DFT results

Within rVV10, C26H10N4O4 [P-1] (remark: doubtful) is found to have an electron effective mass of 1.14 m0.
Within DFT-PBEsol, ScGa2AlN4 [Pm] (+2.25% shear strain between [100] and [010]) is found to have an electron effective mass of 0.28 m0.
CdCN2 [R-3m] ((0001) in-plane biaxial strain of -2.4%, no out-of-plane cell relaxation) was studied in DFT-HSE06, where its electron effective mass equals 0.67 m0.
Within DFT-r2SCAN, Ca2ScAgS4 [P2/m] (+2.4% uniaxial strain along [100], other dimensions held) (remark: doubtful) is found to have an electron effective mass of 0.62 m0.
GaAl5P4As2 [Cm] (ε_biax = +1% in the (001) plane) was studied in DFT-PBEsol, where its electron effective mass equals 0.24 m0.
Within rev-vdW-DF2, P2S2Se [R-3m] is found to have an electron effective mass of 0.13 m0.
CaSeF [C2/m] was studied in AM05, where its electron effective mass equals 0.77 m0.
C2H6Zn [P21/c] (at p = 1 GPa) was studied in DFT (LDA), where its electron effective mass equals 0.87 m0.
InSnCrCl6 [P3] (+1.5% shear strain between [1-100] and [11-20]) was studied in DFT-HSE06 (remark: doubtful), where its electron effective mass equals 1.38 m0.
Sc2GaF9 (scandium gallium fluoride) [P-3m1] (-2.4% uniaxial strain parallel to [0001]) was studied in GLLB-SC, where its electron effective mass equals 1.04 m0.
Within HISS, C6N6O3 [P21] (at p = 6 GPa) (remark: doubtful) is found to have an electron effective mass of 1.96 m0.
Within HSE12s, a sheet of Ge2SeTe is found to have an electron effective mass of 0.10 m0.
Cs2NaScCl6 double perovskite [Fm-3m] (ε_biax = +2% in the (001) plane) was studied in DFT-PBEsol (remark: doubtful: the result may have an error that comes from the set-up or the analysis), where its electron effective mass equals 2.81 m0.
Mg2SnSiAs4 [I-4] (+1% biaxial strain in the (100) plane) was studied in BLYP+D3(BJ), where its electron effective mass equals 0.10 m0.
Within DFT-r2SCAN, BaCaMo2O8 [I-4] (remark: doubtful) is found to have an electron effective mass of 2.43 m0.
Within DFT (LDA), SiCl4 [I-43m] (at p = 1 GPa) is found to have an electron effective mass of 0.70 m0.
Within DFT-PBEsol, Ca3STe2 [P-3m1] is found to have an electron effective mass of 0.36 m0.
Within DFT-r2SCAN, Kr [P63/mmc] (+2% uniaxial strain parallel to [1-100]) is found to have an electron effective mass of 0.53 m0. Experimentally, unstrained Kr (solid, Fm-3m) has an electron mass of 0.5 m_e (from Wannier series of methyl iodide impurity, impurity absorption spectra).
Within DFT-r2SCAN, HfGeN2O [Cc] is found to have an electron effective mass of 0.61 m0.
Within DFT-PBEsol, Mg2AuInS4 (magnesium gold indium sulfide) [I-42m] (ε_biax = +1% in the (001) plane) is found to have an electron effective mass of 0.16 m0.
ordered Ga0.25Al0.75P [Amm2] was studied in GLLB-SC (remark: doubtful), where its electron effective mass equals 0.45 m0.
GaAlBAs3 [Cm] was studied in DFT-r2SCAN (remark: doubtful), where its electron effective mass equals 0.27 m0.
C8H6IN [P-1] was studied in SOGGA11, where its electron effective mass equals 4.77 m0.
ordered GeS0.5Se0.5 [Pmn21] (ε_biax = -0.8% in the (010) plane) was studied in rev-vdW-DF2, where its electron effective mass equals 0.27 m0.